Calculated properties

[r²SCAN] HfAlC (P63mc, hexagonal): net magnetic moment μ = 0.00 μ_B/atom
[r2SCAN+rVV10] PtGeTe (Pca21, orthorhombic): net magnetic moment μ = 0.00 μ_B/atom
[r²SCAN] MgAg2GePo4 (I-4): net magnetic moment μ = 0.00 μ_B/atom
[HSE06] Ba3Sb2O8 (R-3m): net magnetic moment μ = 0.00 μ_B/atom